- amorphous InGaZnO4, O atom (bonded to 3 In and 1 Zn; to 2 In and 1 Zn without the defect; 2.51 Å from the defect) at interstitial H (charge -1; as H on metal; nearest metals In at 1.9 Å, In at 2.2 Å, Ga at 2.6 Å, Ga at 2.6 Å and Zn at 2.8 Å): LAK on r2SCAN geometries (remark: such values missed their lab check; a learned potential made the glass; usually not the lowest form at this charge) oxygen-17 quadrupolar coupling C_Q 1.77 MHz